We ran r2SCAN+rVV10 on Ge34Sb13Te23Se30 glass (at.%) (remark: a learned potential made the glass) and found that its density (d) is 5.173 g cm⁻³, its Young's modulus E is 24.6 GPa, its average coordination number is 2.86, its average bond length is 2.621 angstrom and its formation energy is -0.0596 eV atom⁻¹. We ran r2SCAN+rVV10 on ZnO–WO3–MgO–Ga2O3 glass (68.4 mol% ZnO, 18.7 mol% WO3, 9.3 mol% MgO, 3.6 mol% Ga2O3) (remark: a learned potential made the glass) and found that its density (d) is 5.784 g cm⁻³, its Young's modulus E is 75.8 GPa, its average number of nearest neighbors per cation is 4.48, its average bond length is 1.954 angstrom and its formation energy is -1.91 eV atom⁻¹. We ran r2SCAN with HSE06's shift on Ge15Si19Sb12Se54 glass (at.%) (remark: a learned potential made the glass; this method failed a lab check: Tauc gap, between like materials) and found that its calculated Tauc band gap is 1.39 eV. We ran r2SCAN+D3 on Ge8As27Te58.5S6.5 glass (at.%) (remark: a learned potential made the glass) and found that its formation energy is 0.0670 eV atom⁻¹.